First-principles data

compound, symmetry, system, functional, longest distance from N to its first shell of neighbours [Å], change in volume [%]
C2H5N7O4, P2_1/c, pressurized to 0.5 GPa, r2SCAN+D3(BJ), 1.397, -2.407
C8H16N2O8S2, P-1, pressurized to 4 GPa, r2SCAN+D3(BJ), 1.035, -11.46